First-principles data

crystal & system & functional & remark & ΔBE(Hf 4f7/2) vs. the substrate peak [eV] \\
\hline
amorphous HfO$_{2}$ surface with OH at an areal density of 6.7 nm⁻² & surface Hf atom (bonded to 6 O and H; 3.3 Å below the adsorbate-free surface's top heavy atom) beside intact adsorbed SiH3(NiPr2), coverage 0.84 per nm² & HSE06 ΔSCF on r²SCAN+rVV10 geometries & its lab check passed, but had no case like this; one small patch, and a learned potential made the glass; less sure for a transition metal in a compound & 0.23 \\